Simulation summary

We ran r2SCAN on HSE06 geometries on Au on Si's site in 4H-SiC (P63mc) (4H polytype, charge -1, spin 1, on the hexagonal site of Si, about Cs symmetry, nucleus: Si with 4 C at 1.81 to 1.90 Å, 3.06 Å from the atom with the most spin, mean of 3 alike) (remark: the ground state is unsure) and found that its spin density integrated over the atom's Voronoi cell is 0.009 electrons.
We ran r2SCAN on HSE06 geometries on the Pd_Hf defect in monoclinic hafnium oxide (charge +2, spin 1, about C1 symmetry, nucleus: Pd with 6 O at 1.94 to 2.10 Å, part of the defect, 2.0 Å from the atom with the most spin) and found that its spin density integrated over the atom's Voronoi cell is 0.117 electrons.
We ran r2SCAN on HSE06 geometries on the Al_Hf-F_O complex in HfZrO4 (HZO) (No. 7) (polar orthorhombic phase, Hf and Zr in alternate (001) planes, charge -1, spin 1/2, on the O site with 2 Hf and 1 Zr at a mean 2.11 Å, about C1 symmetry, nucleus: Zr with 7 O at 2.04 to 2.30 Å, 3.55 Å from the atom with the most spin) and found that its spin density integrated over the atom's Voronoi cell is 0.008 electrons.